Computed values

| Crystal | Case | Functional | Remark | Result |
|---|---|---|---|---|
| w-AlN | Zr-on-Al substitution (Zr_{Al}), charge state +1, free-carrier scattering neglected, directionally averaged | r2SCAN + T-matrix and Boltzmann transport | this method missed its lab check on dopants that give free carriers; the defect's scattering is probably a little low | lattice thermal conductivity at 300 K (1e17 defects/cm³) 343 W/(m K); lattice thermal conductivity at 300 K (1e18 defects/cm³) 331 W/(m K); lattice thermal conductivity at 300 K (1e19 defects/cm³) 269 W/(m K); lattice thermal conductivity at 300 K (1e20 defects/cm³) 141 W/(m K); lattice thermal conductivity at 300 K (1e21 defects/cm³) 45.0 W/(m K) |
| amorphous HfO2 with 6.7 OH/nm² | reaction C2H3O2* + H2 → AcOH + H* at a full inhibitor layer of acetic acid (bound by AcOH + OH* → C2H3O2* + H2O; 6.7 per nm²), cell footprint 1.19 nm² | HSE06-D3(BJ)//r2SCAN+rVV10 | r2SCAN+rVV10 missed its lab check on layers' densities and losses; one patch of a glass that a learned potential made | reaction energy (from the separated reactants to the adsorbed products) 1.60 eV; reaction energy (from the separated reactants to the separated products) 2.25 eV; desorption energy of the gaseous product 0.66 eV |
| amorphous InGaZnO4 (a-InGaZnO4) | O atom (bonded to 2 Ga and 1 Zn at 1.81 to 1.96 Å), quenched sample no. 3, free of defects | r2SCAN meta-GGA | such values missed their lab check; a learned potential made the glass | quadrupole coupling C_Q of ¹⁷O 5.86 MHz; field-gradient asymmetry η 0.35 |
| bare W(110) | C atom (in C5O5W; bonded to O and W, and to 3 W of the surface; one of 2 alike) of the adsorbed product of the step W(CO)6 → W(CO)5* + CO*, coverage 0.88 per nm² | r2SCAN ΔSCF on r2SCAN+rVV10 geometries | its lab check passed, but had no case like this; the product may have lower forms | core-level C 1s binding energy (from the Fermi level, calibrated to one measured line) 284.30 eV |
| cyclo[CH2CH2CH2CHCH] adsorbed on Si-terminated C49-TiSi2(021) (axes a < c < b) | - | rev-vdW-DF2 | this method missed its lab check on binding energies | harmonic free energy of adsorption at 10 Pa (200 °C) 0.11 eV; harmonic free energy of adsorption at 10 Pa (300 °C) 0.39 eV; harmonic free energy of adsorption at 10 Pa (400 °C) 0.67 eV |
| decomposition step of surface-bound cyclic CCCH2CH2CHCHCH2CH2 to cyclic CCCH2CH2CHCHCH2CH plus adsorbed H on Ru(0001) | - | RPBE//rev-vdW-DF2 | not checked against measurements | reaction energy (each species adsorbed separately) -0.14 eV |
| surface reaction CHC(O)CC(C)O(ads) + O(ads) → CC(O)CC(C)O(ads) + OH(ads) on Mo(321) | - | harmonic transition-state theory on rev-vdW-DF2 | this method missed its lab check on barriers | log10 of the forward rate constant in s⁻¹ (200 °C, per site at unit coverages) -2.9; log10 of the forward rate constant in s⁻¹ (300 °C, per site at unit coverages) -0.1; log10 of the forward rate constant in s⁻¹ (400 °C, per site at unit coverages) 1.9; log10 of the backward rate constant in s⁻¹ (300 °C, per site at unit coverages) 6.8 |
| t-ZrO2 | vanadium-on-Zr substitution | HSE06 hybrid DFT | less sure for a partly filled d or f shell; the host's gap may be too narrow; this method missed its lab check | transition level above valence band (-1/-2) 4.83 eV; transition level below conduction band (-1/-2) 0.91 eV |
| gas-phase reaction AlH2(SiH3) → AlH(SiH3) + H | - | a collision-limit estimate on PBE0-D3(BJ) | not checked against measurements | log10 of an upper bound on the high-pressure rate constant in s⁻¹ (200 °C) -19.6; log10 of an upper bound on the high-pressure rate constant in s⁻¹ (300 °C) -13.3; log10 of an upper bound on the high-pressure rate constant in s⁻¹ (400 °C) -8.9 |
| aqueous reaction Si(NHSiH3)(NH2)2-NH2 + OH⁻ (Si–N scission, SiN_x cluster model) | explicit solvation by 3 further H2O, 1 mol dm⁻³ etchant, by an associative mechanism | LC-ωPBE-D3(BJ)/SMD//B3LYP-D4 | this method missed its lab check | Gibbs energy of the reactant complex relative to the separated reactants (25 °C) 29.4 kJ/mol; Gibbs energy of the first transition state relative to the separated reactants (Si-O forms, 25 °C) 66.5 kJ/mol; Gibbs energy of the first intermediate relative to the separated reactants (adduct, 25 °C) 39.1 kJ/mol; Gibbs energy of the second transition state relative to the separated reactants (H transfer, 25 °C) 39.7 kJ/mol; Gibbs energy of the second intermediate relative to the separated reactants (adduct, 25 °C) 22.6 kJ/mol; Gibbs energy of the product complex relative to the separated reactants (25 °C) -28.4 kJ/mol |
| otherwise H-covered Si(001)-2×1 | reaction SiH2Cl2(g) → SiH2Cl* + Cl* (dissociative adsorption; SiH2Cl goes to the Si atom and Cl to the Ge atom) at neighbouring atoms of two dimers in one row (bare Si and bare Ge), 2.36 nm² cell | r2SCAN+rVV10 | - | zero-point correction to the activation barrier (from the adsorbed state) -0.02 eV; zero-point correction to the transition-state energy (relative to the separated reactants) -0.01 eV; zero-point correction to the adsorption energy before reaction 0.01 eV; zero-point correction to the reaction energy (from the separated reactants to the product) 0.01 eV |
| the gas-phase reaction Nb(OEt)5 → Nb(OH)(OEt)4 + C2H4 | - | r2SCAN-D4//PBE0-D3(BJ) | not checked against measurements | reaction enthalpy at 298 K 66.3 kJ/mol |
| t-Hf0.5Zr0.5O2 (100) slab in vacuum (P42/nmc, 8 cation layers) | indices based on a 3.6 × 3.6 × 5.2 Å unit cell, alternating Hf/Zr layers, 1 NH substituted for O per 37 Å² on each side | HSE06 on r2SCAN+rVV10 geometries | not checked against measurements | energy of the crystal that it was cut from relative to the bulk monoclinic (P21/c) phase 124.3 meV per cation |
| pseudomorphic Rh/Ag(111) | 2 ML coverage | r2SCAN+rVV10 | - | work function 4.79 eV; shortest distance from the first layer to substrate Ag 2.83 Å; Bader charge per atom of the first layer 0.00 e; magnitude of the top layer's Hirshfeld spin moment per atom 1.48 μB; top layer's d-band centre relative to the Fermi level -1.69 eV |
| titanium-doped HfO2 in the polar Pca2_1 phase, Ti on 6.25% of cation sites | (001) film with εxx = εyy = -1% in the film plane, one Hf30Ti2O64 SQS supercell, homogeneous reversal via space group Pbcm, O atoms traversing the cation planes | r2SCAN+rVV10 | - | volume per cation site (at the transition state) 31.89 Å³; calculated band gap (at the transition state) 3.5 eV |
| single copper adatom on Ta(110) whose surface layer is a quarter Zn | - | r2SCAN+rVV10 | this method missed its lab check on metal adatoms; the added element's arrangement is assumed | adsorption energy from the free atom (negative if bound) -3.914 eV |